First-principles data

Task: estimate the r²SCAN result for ScHfAs2 (R-3m).
Answer: resistivity × MFP, worst axis 15.2 ×10⁻¹⁶ Ω m²

Task: estimate the r2SCAN+rVV10 result for C$_{15}$H$_{15}$N$_{3}$OS (P$\bar{1}$, No. 2).
Answer: size of the S NMR quadrupolar coupling C$_{Q}$ 36.1 MHz and highest NQR transition frequency for S 19.3 MHz

Task: estimate the r²SCAN result for La$_{2}$Ni$_{4}$GaSn$_{3}$ (P$\bar{4}$m2, No. 115).
Answer: d$_{NN}$(Ni–Ga) 2.53 Å, d$_{NN}$(Ni–Sn) 2.53 Å and d$_{NN}$(La–Ni) 3.34 Å

Task: estimate the HSE06 result for Ra$_{3}$(AsO$_{4}$)$_{2}$ (R$\bar{3}$m, No. 166).
Answer: computed energy band gap 5.78 eV

Q: What does r²SCAN give for SrPdCu (P$\bar{6}$m2, No. 187)?
A: The ε$_{2}$^inter(0.5 eV) is 0.13, the ε$_{2}$^inter(0.75 eV) is 5.5, the ε$_{2}$^inter(1 eV) is 11, the ε$_{2}$^inter(1.25 eV) is 11, the ε$_{2}$^inter(1.5 eV) is 8.7 and the ε$_{2}$^inter(2 eV) is 13.

Task: estimate the r²SCAN result for TaMoRh$_{6}$ (P$\bar{6}$m2, No. 187).
Answer: elastic stiffness C11 494 GPa, elastic stiffness C12 184 GPa, elastic stiffness C13 180 GPa, elastic stiffness C33 550 GPa and elastic stiffness C44 124 GPa

Q: What does r²SCAN give for the Mössbauer hyperfine parameters of 119Sn in CaPt$_{5}$Sn$_{2}$ (Immm, No. 71)?
A: The Sn isomer shift relative to CaSnO$_{3}$ or SnO$_{2}$ is 1.53 mm/s, the Mössbauer quadrupole splitting of tin is -1.15 mm/s, the EFG tensor eigenvalue V$_{zz}$ for Sn is 13.2 ×10²¹ V/m² and the η of the EFG at Sn is 0.59.

Task: estimate the r²SCAN result for RaNpO$_{3}$ (Imma, No. 74).
Answer: average electron effective mass 4.00 m0